Calculated properties

Task: estimate the HSE06 result for the point defect F_i in cubic indium oxide (charge 0, spin 1/2, about C1 symmetry, nucleus: In with 6 O at 2.11 to 2.24 Å, 4.64 Å from the atom with the most spin).
Answer: quadrupolar coupling constant CQ of ¹¹⁵In 113 MHz, quadrupole asymmetry parameter 0.89, spin density integrated over the atom's Voronoi cell 0.000 electrons, spin-up minus spin-down s occupation in the atom's PAW sphere -0.001 electrons and Nd↑ − Nd↓ in the atom's PAW sphere 0.001 electrons

Task: estimate the HSE06 result for the F_i–Al_Ga center in monoclinic IGZO (InGaZnO4) (space group P2/m) (Ga and Zn ordered in rows, charge 0, spin 1/2, about C1 symmetry, nucleus: In with 6 O at 2.14 to 2.25 Å, 4.94 Å from the atom with the most spin) (remark: the sign means little, as η is near 1).
Answer: quadrupolar coupling constant CQ of ¹¹⁵In -169 MHz and quadrupole asymmetry parameter 0.91